## In3B4N7 [Cm], pressurized to 2 GPa
r2SCAN+rVV10 results
effective mass of electrons: 0.48 m0

## Hg3Se2Te [P6_3mc]
DFT (r2SCAN) results
computed bandgap energy: 0.00 eV

## AlRu2Mo [Fm-3m], constrained to the MoCo2Al lattice
DFT (PBEsol) results
DOS near EF (about ±0.2 eV): 0.656 states/eV per atom
mean carrier speed at the Fermi energy: 3.271 10⁵ m/s

## BiIn2Ag2 [Cm], constrained to the Ag2In2Sn lattice
DFT (PBEsol) results
mean distance to the closest neighbouring atom: 2.929 angstrom
mean distance d_avg of the 12 nearest atoms from the Bi site: 3.153 angstrom

## Nb2Zr3C5 [I4/mmm]
WC results
remark: doubtful: it includes the strain energy of another functional's geometry
enthalpy of formation: -0.82 eV per atom

## Cd3SeTe2 [P-6m2]
PET-OMat-S (machine-learned potential) results
mean atomic volume: 27.4 Å³ per atom

## cubic double perovskite WZnBa2O6, uniaxial ε_[110] = +2.4%, ε⊥ = 0
HSE06@PBE results
computed bandgap energy: 4.78 eV

## NaSbSeTe [P3m1]
PET-OMat-S (machine-learned potential) results
remark: doubtful: it relaxed to a cell whose proportions differ from the given one's by over 8%
enthalpy of formation: -0.38 eV per atom